Calculated properties

PtS(110) covered by LiCl(100), coincidence cell 3 by r2SCAN+rVV10 with HSE06 band edges -> valence band offset (film relative to the substrate) -3.11 eV, conduction band offset (film relative to the substrate) 3.22 eV
MgF₂(100) covered by BeF₂(101̄0) by r2SCAN+rVV10 with HSE06 band edges -> valence band offset (film relative to the substrate) -0.508 eV, conduction band offset (film relative to the substrate) 0.927 eV
hexagonal GaN(112̄0) covered by HfO₂(011) [Pbca] by r2SCAN+rVV10 with HSE06 band edges -> valence band offset (film relative to the substrate) -1.68 eV, conduction band offset (film relative to the substrate) 1.13 eV [experiment: the interface of GaN with HfO2: valence band offset = 0.3 eV (in size), conduction band offset = 1 eV (HfO2's edge is the higher, plasma-enhanced ALD film, in situ XPS/UPS)]
Cmcm DyCl3(001) on Cmcm Al2TiO5(023) by r2SCAN+rVV10 with HSE06 band edges (remark: 4f levels left out) -> valence band offset (film relative to the substrate) 0.517 eV, conduction band offset (film relative to the substrate) 0.580 eV
BP(110) covered by Cu₂WS₄(001) by r2SCAN+rVV10 with HSE06 band edges -> valence band offset (film relative to the substrate) -0.819 eV, conduction band offset (film relative to the substrate) -0.467 eV
Li₂S(110) covered by InP(110) by r2SCAN+rVV10 with HSE06 band edges -> valence band offset (film relative to the substrate) 1.65 eV, conduction band offset (film relative to the substrate) -1.29 eV
I-42d SiO2(001) on P2/c YTaO4(11-1) by r2SCAN+rVV10 with HSE06 band edges -> valence band offset (film relative to the substrate) -0.889 eV, conduction band offset (film relative to the substrate) 1.31 eV
CuGaS₂(110) covered by CdF₂(110) by r2SCAN+rVV10 with HSE06 band edges -> valence band offset (film relative to the substrate) -4.10 eV, conduction band offset (film relative to the substrate) -1.06 eV
K₂PdCl₄(001) covered by LiCl(100) by r2SCAN+rVV10 with HSE06 band edges -> valence band offset (film relative to the substrate) -2.64 eV, conduction band offset (film relative to the substrate) 2.21 eV
R-3c AlF3(01-12) on Fm-3m CaO(100) by r2SCAN+rVV10 with HSE06 band edges -> valence band offset (film relative to the substrate) -8.37 eV, conduction band offset (film relative to the substrate) -2.94 eV
Ca₃SnO(110) covered by Li₂Se(110) by r2SCAN+rVV10 with HSE06 band edges -> valence band offset (film relative to the substrate) -3.51 eV, conduction band offset (film relative to the substrate) -0.0696 eV
I4/mmm Bi2O2Te(103) on P63mc BeO(10-10) by r2SCAN+rVV10 with HSE06 band edges -> valence band offset (film relative to the substrate) 3.16 eV, conduction band offset (film relative to the substrate) -6.23 eV